Calculated properties

hydroxylated anatase TiO2(001) surface (4.7 terminal OH/nm²), surface Ti atom (bonded to 5 O, and to O of the adsorbate; 1.5 Å below the adsorbate-free surface's top heavy atom) beside the adsorbed product of the step O-H* + Ti(OEt)4 → O-Ti(OEt)3* + EtOH, surface concentration Γ = 0.78 nm⁻² / r2SCAN ΔSCF on r2SCAN+rVV10 geometries (remark: its lab check passed, but had no case like this; the real surface's full reconstruction is left out; the product may have lower forms; less sure for a transition metal in a compound) / Ti 2p3/2 binding energy shift relative to the substrate peak: -0.15 eV / initial-state contribution to the Ti 2p3/2 core-level shift relative to the substrate peak: -0.20 eV / final-state contribution to the Ti 2p3/2 core-level shift relative to the substrate peak: 0.05 eV
clean C54-TiSi2(001) slab, surface Ti atom (bonded to 7 Si, and to N of the adsorbate; 0.2 Å above the adsorbate-free surface's top heavy atom) beside reacted HfCp(NMe2)3 (split into C6H18HfN3 (on Si and Ti) and C5H5 (on Ti)), surface concentration Γ = 0.64 nm⁻² / PBEsol ΔSCF on r2SCAN+rVV10 geometries (remark: its lab check passed, but had no case like this; the thin slab distorts; the surface is metastable, as it has a lower form; other products may be lower) / Ti 2p3/2 binding energy shift relative to the substrate peak: 0.64 eV